Simulation summary

With RPBE//rev-vdW-DF2, we obtain for an adlayer of Cp on Al/Sc-terminated Al₃Sc(111) (2.03 nm² cell) (remark: not checked against measurements) a mean reaction energy per adsorbate for forming the adlayer from CH₄(g) and H₂(g), at 0.5 nm⁻² of 5.85 eV, a mean reaction energy per adsorbate for forming the adlayer from CH₄(g) and H₂(g), at 1.0 nm⁻² of 5.90 eV, a mean reaction energy per adsorbate for forming the adlayer from CH₄(g) and H₂(g), at 1.5 nm⁻² of 5.96 eV, a mean reaction energy per adsorbate for forming the adlayer from CH₄(g) and H₂(g), at 2.0 nm⁻² of 6.04 eV and a mean reaction energy per adsorbate for forming the adlayer from CH₄(g) and H₂(g), at 2.5 nm⁻² of 6.14 eV.
Calculations on an O atom (bonded to 1 In, 1 Ga and 2 Zn; 2.84 Å from the defect) at an O vacancy holding one H (charge +1; as H on metal; the missing O was bonded to 1 In, 1 Ga and 2 Zn; nearest metals Zn at 1.9 Å, In at 2.0 Å, Ga at 2.9 Å, Zn at 3.5 Å and Zn at 3.6 Å) in amorphous In-Ga-Zn oxide (In:Ga:Zn = 5:1:6) with HSE06 on r2SCAN geometries (remark: such values missed their lab check; a learned potential made the glass; includes a lasting rearrangement of the glass) yield a ¹⁷O quadrupole coupling constant (C_Q) of 1.76 MHz.
Calculations on an In atom (with a share of the trapped electrons; neighbours O at 2.10, 2.17 and 2.22 Å; nearest metal Ga at 2.57 Å; 5.11 Å from the defect) at an O vacancy holding one H (charge -1; as H on metal; the missing O was bonded to 1 In, 1 Ga and 2 Zn; nearest metals Zn at 1.9 Å, Zn at 2.1 Å, In at 2.7 Å, Ga at 2.7 Å and Zn at 3.1 Å) in InGaZnO₄ in the amorphous phase with HSE06 on r2SCAN geometries (remark: such values missed their lab check, which had only other elements; a learned potential made the glass; metals trap two of the electrons, and in HSE06 such forms are almost never as stable as charge +1) yield a ¹¹⁵In quadrupolar coupling constant C_Q of -363 MHz and an electric-field-gradient (EFG) asymmetry η of 0.61.
With DD-RSH-CAM, we obtain for iron on the boron site (Fe_{B}) in h-boron nitride [P6₃/mmc] (remark: this method missed its lab check on levels) a photoluminescence linewidth at room temperature for recombination of a valence-band hole with the defect in charge state -1 of 0.61 eV.